| compound | space group | system | theory | remark | theoretical E<sub>g</sub> [eV] |
|---|---|---|---|---|---|
| beta-Zn2V2O7 | C2/m | - | LC-ωPBE | - | 8.60 |
| Sn<sub>4</sub>Au<sub>2</sub>Ni (001) | C2/m | slab thickness = 11.5 Å | HSE12s | - | 0.00 |
| PtPd8Sn2 | Immm | - | DFT-HSE06 | - | 0.00 |
| Sb<sub>6</sub>Se<sub>6</sub>TeS<sub>2</sub> | Cm | - | GW (G0W0@HSE06) | - | 0.71 |
| ZnLiNaTe<sub>2</sub> (11-20) | P3m1 | slab thickness = 8.8 Å | r2SCAN+SOC | - | 2.17 |
| Tl<sub>2</sub>PdBr<sub>2</sub>Cl<sub>4</sub> (100) | I4/mmm | slab thickness = 13.9 Å | SG4 | - | 0.74 |
| MgGaNO | Pca21 | (100) surface, 14.0 Å film | DFT-HSE06 | - | 2.88 |
| PtNiNb<sub>2</sub> | C2/m | - | DFT-r2SCAN | - | 0.00 |
| Sn<sub>2</sub>Pb<sub>3</sub>S<sub>4</sub>Se (100) | I4mm | slab thickness = 6.2 Å | HISS+SOC | doubtful: the cells may differ in a second way, such as a distortion that only some of them made, so their differences needn't come from the stated change | 0.72 |
| V3Ru | Fm-3m | (110) surface, 4.2 Å film | HISS | - | 0.00 |
| NbK<sub>2</sub>RbO<sub>4</sub> (100) | I-42m | slab thickness = 8.9 Å | DFT-r2SCAN | - | 3.09 |
| Pt<sub>5</sub>P<sub>2</sub> (001) | C2/c | slab thickness = 3.7 Å | DFT-HSE06 | - | 0.00 |